First-principles data

DFT-PBEsol predicts that In5GaP6 in P3m1 (under biaxial strain of +2% in the (0001) plane) has a calculated lowest direct bandgap of 0.310 eV.
TASK predicts that ZnTiCl6 in Fm-3m has a calculated E_gap of 2.28 eV.
DFT-r2SCAN predicts that Co5Ni in Cmmm (-0.8% uniaxial strain along [100]) has a density of electronic states g(E) within roughly 0.2 eV on either side of the Fermi level of 0.831 states/eV per atom, a spin polarization P close to the Fermi level of -68.37 %, a maximum local spin moment of 1.976 μ_B, a total energy per atom referenced to zero strain of 0.262 meV atom⁻¹ and an axial stress under uniaxial loading (tensile positive) of -1.091 GPa.
rigid-ion Morse (force field) predicts that Sc2TiO5 in Cmcm has an average volume per atom of 12.7 Å3/atom.